With optB88-vdW//rev-vdW-DF2, we obtain for the reaction IrCp(CO)2* → Ir(cyclo[CCHCHCHCH])(CO)2* + H* on Al/Ir-terminated IrAl(110) (remark: this method puts whole depositions too far uphill) a ΔE_rxn (species adsorbed separately) of -0.22 eV.

With ωB97X-D3(BJ), we obtain for the gas-phase reaction Hf(CH3O)(MeCp)2(CH3) + SiH3NHSiH3 → Hf(N(SiH3)2)(MeCp)2(CH3) + CH3OH (second reactant: a molecular model of an imide bridge; surface modeled: silicon nitride) a Hf–O interatomic distance for the bond that reacts in the first reactant of 1.95 angstrom, a Mayer bond order of the reacting Hf-O bond in the first reactant of 1.03, a Hirshfeld atomic charge on hafnium in reactant 1 of 0.56 e, a length of the hydrogen–nitrogen bond that reacts in the second reactant of 1.01 angstrom and a Mayer bond order of the reacting H-N bond in the second reactant of 0.91.

With r2SCAN+rVV10, we obtain for an unsupported (011) nanosheet comprising 12 cationic layers of m-ZrO2 (P21/c) (unpassivated) (remark: not checked against measurements) a surface formation energy (mean of both faces) of 1.80 J m-2, an E − E(bulk monoclinic P21/c) of 355.6 meV per cation and a magnitude of the vacuum potential step across the slab of 0.00 eV.

Calculations on a C atom (bonded to H, 2 C and Ir; C-C 1.44 to 1.53 Å, C-Ir 2.11 Å; one of 4 alike) of gaseous (1,5-cyclooctadiene)(ethylcyclopentadienyl)iridium (Ir(EtCp)(cod)) (isolated molecule) with r2SCAN on r2SCAN+rVV10 geometries yield a Bader charge on C in the ground state of -0.12 e, a C Bader charge (core-hole state, incl. hole charge) of -1.09 e and a full span of initial-state C 1s XPS shifts within the set of like atoms (highest − lowest) of 0.05 eV.

Calculations on the reaction Mo(NH3)I* → MoI* + NH3* on Mo/N-terminated β-Mo2N(001) with harmonic transition-state theory on r2SCAN+rVV10//rev-vdW-DF2 (remark: the same calculation in rev-vdW-DF2 missed its lab check on barriers) yield a log10 of the rate constant of the forward reaction in s⁻¹ at 200 °C of 4.6, a log10 of the rate constant of the forward reaction in s⁻¹ at 300 °C of 6.0 and a log10 of the rate constant of the forward reaction in s⁻¹ at 400 °C of 7.0.

With DFT (PBEsol), we obtain for N_i migration in hexagonal close-packed Ru (path: the lowest for long-range travel along one line) (remark: a rival form or path lies close; this method missed its lab check) an activation volume for migration (positive when the barrier increases with pressure) of 2.2 Å3, a slope of migration energy vs. tensile biaxial strain in the (001) plane of -244 meV/% and a change in migration barrier per unit tensile strain, uniaxial stress along [100] of -90 meV/%.

With RPBE, we obtain for the Mg–vacancy pair (Mg_Mo–V_Mo) in bcc Mo (lowest-energy structure on the migration pathway) (remark: a rival form or path lies close; the same calculation in PBEsol missed its lab check) a trace of the relaxation volume tensor of -3.9 Å3.

Calculations on the gas-phase dissociative electron attachment e⁻ + Re(O)Me → ReMe + O⁻ with r2SCAN-D4//ωB97X-D3(BJ) (remark: not checked against measurements; includes a large, rough spin-orbit shift) yield a reaction threshold energy from thermochemistry at 0 K of 5.45 eV.

With hybrid DFT (HSE06), we obtain for a substitutional Pt impurity at the Si site (Pt_Si) in α-Si3N4 [P31c, trigonal] (6c Wyckoff site, 4 N neighbors, mean distance 1.74 Å) a zero-phonon line energy E_ZPL for capture of a hole by the defect with charge -2 of 3.59 eV, a relaxation energy E_rel (hole capture, initial charge -2) of 0.83 eV, a mean phonon energy E_ph for capture of a hole by the -2 charge state of 78 meV, a lower-bound estimate of the Huang–Rhys parameter S for hole trapping in charge state -2 of 10.6, a classical barrier ΔE_b for non-radiative hole capture in the -2 charge state of 2.31 eV and a PL band maximum ħω_max for radiative capture of a VBM hole in charge state -2 of 2.76 eV.

With r2SCAN on HSE06 geometries, we obtain for O on C's site next to a vacancy of Si in 4H-SiC [P63mc] (4H polytype, charge 0, spin 1, on the hexagonal site of C and the quasi-cubic site of Si, about Cs symmetry, nucleus: C with 4 Si at 1.88 to 1.90 Å, 2.95 Å from the atom with the most spin, mean of 2 alike) a spin density integrated over the atom's Voronoi cell of 0.034 electrons.

With r2SCAN+rVV10, we obtain for the Ruddlesden-Popper phase Sr5Ti4O13 ((001) film at +0.5% biaxial strain, space group Ccc2) (remark: not checked against measurements; its symmetry isn't settled) a fraction of O character at the top of the valence band of 0.99 and a Ti weight at the conduction band minimum (CBM) of 0.95.

Calculations on a surface Ru atom (bonded to H, 6 Al and 4 Ru; level with the adsorbate-free surface's top heavy atom; one of 2 alike) beside intact adsorbed ZrCp(NMe2)3 on clean (110)-oriented RuAl surface (coverage = 1.00/nm2) with r2SCAN+rVV10 yield a bonded Ru–H distance of 1.97 angstrom, a distance from Ru to its nearest bonded Al neighbour of 2.51 angstrom, a d_max(Ru–Al) of 2.67 angstrom, a min. Ru-Ru bond distance of 2.95 angstrom and a longest Ru-Ru bond distance of 3.01 angstrom.

Calculations on an Al interstitial (Al_i) in Al2La [Fd-3m, cubic] with PBEsol + transition-state theory with r2SCAN vibrations (remark: the same calculation in r2SCAN missed its lab check on diffusion in compounds; the barrier is too low for transition-state theory) yield a log10 of the defect diffusion coefficient in cm²/s at 300 °C of -4.0.

With transition-state theory on r2SCAN+rVV10, we obtain for 3-hexyne adsorbed on amorphous HfO2 with 6.7 OH per nm² (1.19 nm² cell, gas at 10 Pa) (remark: not checked against measurements; one patch of a glass that a learned potential made) a base-10 logarithm of the equilibrium fractional coverage of the intact adsorbate at 250 °C, without reactions of -4.4.

With r2SCAN+rVV10//rev-vdW-DF2, we obtain for the reaction SiCl3I* → SiCl2I* + Cl* on Si-terminated MnP-type RhSi(011) (axes b < a < c) (remark: not checked against measurements) a ΔE_rxn (species adsorbed separately) of -1.55 eV.

Calculations on the reaction C3H8(g) → CH(CH3)2* + H* (dissociative adsorption; CH(CH3)2 goes to the Ga atom and H to the N atom) at two bonded surface atoms (bare Ga and bare N) on clean (10-10) surface of GaN (1.32 nm² surface cell) with r2SCAN+rVV10 yield a q_Bader of the reacting Ga atom at the TS of 1.64 e, a q_Bader of the reacting N atom at the TS of -1.61 e, a q_Bader of the reacting C atom at the TS of -0.36 e and a q_Bader of the reacting H atom at the TS of 0.32 e.